Calculated properties

| compound | space group | theory | result |
|---|---|---|---|
| Li5NpN4 | No. 71 | r2SCAN | effective hole mass parallel to a 0.60 m_e; effective mass of holes in the c direction 0.89 m_e; hole eff. mass (b direction) 3.5 m_e |
| (C4H4N2)(C4H4O4) | No. 2 | r2SCAN+rVV10 | hole effective mass at 17° from the normal to the bc plane 3.5 m_e; hole mass 19° off the (010) normal 15 m_e; hole effective mass at 15° from the c axis 46 m_e |
| G-type lanthanum disilicate | - | r2SCAN | hole effective mass at 33° from the normal to the bc plane 4.2 m_e; hole eff. mass (b direction) 9.0 m_e; hole effective mass at 33° from the c axis 18 m_e |
| Li4In3RhO8 | No. 166 | r2SCAN | ab-plane hole mass 10 m_e; effective mass of holes in the c direction 15 m_e |